VMnAl2 (space group P4/mmm), +3% biaxial strain in the (001) plane by OFR2 -> density of states within about 0.2 eV of the Fermi energy 0.585 states/eV per atom, average v<sub>F</sub> 3.325 10⁵ m/s, spin polarization ratio near the Fermi energy -21.31 %, max. atomic spin moment m<sub>s</sub> 2.274 μ_B
Y<sub>2</sub>Ag (space group P-62m) by vdW-DF-cx -> density of states within about 0.2 eV of the Fermi energy 0.842 states/eV per atom